When a ferroelectric o-phase (Pca21) Hf0.5Zr0.5O2 (001) layer between two grounded Mo (110) contacts (8 cation layers, chemically ordered alloy, +1% biaxial epitaxial strain, body-centered cubic Mo strained into lattice match with the film, sharp-interface monodomain model, P relative to Fm-3m fluorite) is calculated with TASK on r2SCAN+rVV10 geometries (remark: the same calculation in HSE06 missed its lab check), the electron injection barrier at the electrode from which the polarization points away is 1.88 eV, the E_C − E_F at the interface that the polarisation points towards is 1.47 eV, the Schottky barrier for holes Φ_Bp (P away from the contact) is 3.46 eV and the depth of the valence-band maximum below the electrode Fermi level (P toward the interface) is 3.87 eV. When the short-circuited TaC(111)/wz-Al0.75Sc0.25N(0001)/TaC(111) heterostructure with each electrode terminated by its Ta plane (ferroelectric: 8 cation layers, single domain, ordering: zigzag minority-cation chains, electrodes: rock-salt TaC strained to the ferroelectric, interfaces: abrupt) is calculated with PBEsol with a finer k-mesh on r2SCAN+rVV10 geometries (remark: the same calculation in HSE06 missed its lab check), the electron injection barrier at the electrode from which the polarization points away is 1.39 eV, the E_C − E_F at the interface that the polarisation points towards is 0.54 eV, the Schottky barrier for holes Φ_Bp (P away from the contact) is 2.05 eV and the depth of the valence-band maximum below the electrode Fermi level (P toward the interface) is 2.90 eV. When a shorted MIM capacitor with a wurtzite Al0.67Sc0.33N(0001) dielectric and Al(111) electrodes (sharp-interface monodomain model, 16 cation planes, ordered supercell with zigzag minority-cation chains, Al (fcc, Fm-3m) strained to the film's in-plane cell) is calculated with LDA on r2SCAN+rVV10 geometries (remark: the same calculation in HSE06 missed its lab check; an electrode reconstructed), the electron injection barrier at the electrode from which the polarization points away is 0.63 eV, the E_C − E_F at the interface that the polarisation points towards is 0.78 eV, the Schottky barrier for holes Φ_Bp (P away from the contact) is 2.15 eV and the depth of the valence-band maximum below the electrode Fermi level (P toward the interface) is 1.99 eV. When a Pca2_1 HfO2(111) ferroelectric capacitor with Al(111) electrodes under short-circuit boundary conditions (single-domain slab with 6 cation planes, fcc aluminum strained to fit it, atomically abrupt interfaces, polarization measured from the cubic fluorite structure) is calculated with RPBE on r2SCAN+rVV10 geometries (remark: the same calculation in HSE06 missed its lab check), the electron injection barrier at the electrode from which the polarization points away is 1.20 eV, the E_C − E_F at the interface that the polarisation points towards is 1.36 eV, the Schottky barrier for holes Φ_Bp (P away from the contact) is 3.35 eV and the depth of the valence-band maximum below the electrode Fermi level (P toward the interface) is 3.20 eV. When a Pca2_1 HfO2(111) ferroelectric capacitor with Pt(111) electrodes under short-circuit boundary conditions (single-domain slab with 6 cation planes, fcc platinum strained to fit it, atomically abrupt interfaces, polarization measured from the cubic fluorite structure) is calculated with PBEsol on r2SCAN+rVV10 geometries (remark: the same calculation in HSE06 missed its lab check; an electrode reconstructed), the electron injection barrier at the electrode from which the polarization points away is 2.37 eV, the E_C − E_F at the interface that the polarisation points towards is 2.47 eV, the Schottky barrier for holes Φ_Bp (P away from the contact) is 2.01 eV and the depth of the valence-band maximum below the electrode Fermi level (P toward the interface) is 1.91 eV. We ran LDA on r2SCAN+rVV10 geometries on the short-circuited NbN(111)/wz-Zn0.67Mg0.33O(0001)/NbN(111) heterostructure with each electrode terminated by its Nb plane (rock-salt NbN contacts strained to fit a film 8 cation layers thick, ordered alloy with the less common cation in zigzag chains, single polarization domain) (remark: the same calculation in HSE06 missed its lab check; an interface reacted; carriers spilled into the film in r2SCAN+rVV10, so barriers and fields reflect a pinned band edge, not the interface) and found that its electron injection barrier at the electrode from which the polarization points away is -0.21 eV, its E_C − E_F at the interface that the polarisation points towards is -0.87 eV, its Schottky barrier for holes Φ_Bp (P away from the contact) is 1.90 eV and its depth of the valence-band maximum below the electrode Fermi level (P toward the interface) is 2.55 eV. We ran spin-polarized r2SCAN+rVV10 on geometries relaxed without spin on a Pca2_1 ZrO2(111) ferroelectric capacitor with N-terminated VN(111) electrodes under short-circuit boundary conditions (monodomain film of 6 cation layers, rocksalt VN electrodes strained to the film lattice, sharp interfaces, P relative to cubic fluorite) (remark: the same calculation in HSE06 missed its lab check; the electrode is strained by up to 6.5%; an electrode reconstructed) and found that its electron injection barrier at the electrode from which the polarization points away is 1.12 eV, its E_C − E_F at the interface that the polarisation points towards is 1.51 eV, its Schottky barrier for holes Φ_Bp (P away from the contact) is 3.28 eV and its depth of the valence-band maximum below the electrode Fermi level (P toward the interface) is 2.90 eV. When an MFM capacitor at 0 V (ferroelectric: tetragonal P4mm KNbO3 (001), both electrodes: Rh (001)) (17 cation planes thick, ending in NbO2, fcc Rh strained to fit the film, abrupt single-domain model) is calculated with TASK on r2SCAN+rVV10 geometries (remark: the same calculation in HSE06 missed its lab check; sensitive to the k-mesh; carriers spilled into the film in r2SCAN+rVV10, so barriers and fields reflect a pinned band edge, not the interface), the electron injection barrier at the electrode from which the polarization points away is 0.26 eV, the E_C − E_F at the interface that the polarisation points towards is -0.53 eV, the Schottky barrier for holes Φ_Bp (P away from the contact) is 2.18 eV and the depth of the valence-band maximum below the electrode Fermi level (P toward the interface) is 2.97 eV. We ran RPBE on r2SCAN+rVV10 geometries on a P4mm BaTiO3(001) ferroelectric capacitor with RuO2-terminated SrRuO3(001) top and bottom electrodes in short circuit (17 cation planes thick, ending in BaO, cubic perovskite SrRuO3 strained to fit the film, abrupt single-domain model, with Sr in place of all the outermost cations at its top interface, polarized toward the top interface) (remark: the same calculation in HSE06 missed its lab check; sensitive to spin; a band edge may be pinned at the Fermi level) and found that its electron injection barrier at the electrode from which the polarization points away is 0.86 eV, its E_C − E_F at the interface that the polarisation points towards is 0.17 eV, its Schottky barrier for holes Φ_Bp (P away from the contact) is 1.03 eV and its depth of the valence-band maximum below the electrode Fermi level (P toward the interface) is 1.71 eV. We ran RPBE on r2SCAN+rVV10 geometries on a wurtzite AlN(0001) capacitor with Zr-terminated ZrB2(0001) electrodes under short-circuit boundary conditions (thickness = 8 cation planes, misfit strain applied to the AlB2-type ZrB2 electrodes, abrupt interfaces and a single domain assumed) (remark: the same calculation in HSE06 missed its lab check) and found that its electron injection barrier at the electrode from which the polarization points away is 0.42 eV, its E_C − E_F at the interface that the polarisation points towards is 2.48 eV, its Schottky barrier for holes Φ_Bp (P away from the contact) is 3.97 eV and its depth of the valence-band maximum below the electrode Fermi level (P toward the interface) is 1.91 eV. We ran TASK on r2SCAN+rVV10 geometries on an MFM capacitor at 0 V (ferroelectric: tetragonal P4mm KNbO3 (001), both electrodes: Pd (001)) (17 cation planes thick, ending in NbO2, fcc Pd strained to fit the film, abrupt single-domain model) (remark: the same calculation in HSE06 missed its lab check; sensitive to the k-mesh; carriers spilled into the film in r2SCAN+rVV10, so barriers and fields reflect a pinned band edge, not the interface) and found that its electron injection barrier at the electrode from which the polarization points away is 0.02 eV, its E_C − E_F at the interface that the polarisation points towards is -0.45 eV, its Schottky barrier for holes Φ_Bp (P away from the contact) is 2.42 eV and its depth of the valence-band maximum below the electrode Fermi level (P toward the interface) is 2.88 eV. We ran PBEsol with a finer k-mesh on r2SCAN+rVV10 geometries on the short-circuited NbN(111)/wz-AlN(0001)/NbN(111) heterostructure with each electrode terminated by its N plane (single-domain film of 8 cation layers, sharp interfaces, rocksalt NbN electrodes strained to the film lattice) (remark: the same calculation in HSE06 missed its lab check; an electrode reconstructed) and found that its electron injection barrier at the electrode from which the polarization points away is 3.64 eV, its E_C − E_F at the interface that the polarisation points towards is 2.85 eV, its Schottky barrier for holes Φ_Bp (P away from the contact) is 0.55 eV and its depth of the valence-band maximum below the electrode Fermi level (P toward the interface) is 1.34 eV. When the short-circuited TiN(111)/wz-Al0.67Sc0.33N(0001)/TiN(111) heterostructure with each electrode terminated by its Ti plane (8 cation planes thick, ordered alloy with zigzag chains of the rarer cation, rock-salt TiN strained to fit the film, single domain, with 1/3 N added for each outermost cation at its top interface, polarized away from the top interface) is calculated with r2SCAN+rVV10 (remark: the same calculation in HSE06 missed its lab check; the electrode is strained by up to 5.6%; an interface reacted; carriers spilled into the film in r2SCAN+rVV10, so barriers and fields reflect a pinned band edge, not the interface), the electron injection barrier at the electrode from which the polarization points away is -0.37 eV, the E_C − E_F at the interface that the polarisation points towards is 1.81 eV, the Schottky barrier for holes Φ_Bp (P away from the contact) is 3.83 eV and the depth of the valence-band maximum below the electrode Fermi level (P toward the interface) is 1.65 eV. We ran HSE06 band edges on the r2SCAN+rVV10 line-up on a shorted MIM capacitor with a wurtzite GaN(0001) dielectric and Pd(111) electrodes (8 cation layers thick, fcc Pd strained to match the film, abrupt interfaces, single domain) (remark: this method missed its lab check; in GaN, electron barriers came out too high and hole barriers too low) and found that its electron injection barrier at the electrode from which the polarization points away is 1.89 eV, its E_C − E_F at the interface that the polarisation points towards is 1.67 eV, its Schottky barrier for holes Φ_Bp (P away from the contact) is 1.37 eV and its depth of the valence-band maximum below the electrode Fermi level (P toward the interface) is 1.59 eV. We ran LDA on r2SCAN+rVV10 geometries on a ferroelectric o-phase (Pca21) Hf0.5Zr0.5O2 (001) layer between two grounded Ta-terminated TaC (111) contacts (cation-ordered monodomain film of 8 cation layers, rocksalt TaC electrodes strained to the film lattice, sharp interfaces, P relative to cubic fluorite) (remark: the same calculation in HSE06 missed its lab check) and found that its electron injection barrier at the electrode from which the polarization points away is 0.85 eV, its E_C − E_F at the interface that the polarisation points towards is 1.39 eV, its Schottky barrier for holes Φ_Bp (P away from the contact) is 3.16 eV and its depth of the valence-band maximum below the electrode Fermi level (P toward the interface) is 2.63 eV. We ran TASK on r2SCAN+rVV10 geometries on a short-circuited metal-insulator-metal stack of Ru(0001), monoclinic P21/c ZrO2(001) and Ru(0001) (8 cation planes thick, clamped to the polar phase's lattice, twofold axis a along the polar phase's long axis, hcp Ru strained to fit the film, abrupt single-domain model) (remark: the same calculation in HSE06 missed its lab check; the electrode is strained by up to 5.5%) and found that its conduction band offset from the electrode Fermi level, mean of both interfaces is 1.46 eV and its (Φ_p,top + Φ_p,bottom)/2 is 3.50 eV.